Simulation summary

r²SCAN+rVV10 run on 3-hexyne adsorbed on α-cristobalite SiO2(101) with 2.4 OSiMe3 and 2.4 OH per nm², molecular adsorption, coverage 0.61 nm⁻² (remark: distant slab atoms move, so it may depend on the cell's size; one of several forms of this termination; at best metastable, as a reacted form is lower in r2SCAN+rVV10) finished: net atoms-in-molecules (Bader) charge on the adsorbate = 0.03 e, adsorption-induced change in vacuum level, ΔE_vac = -0.12 eV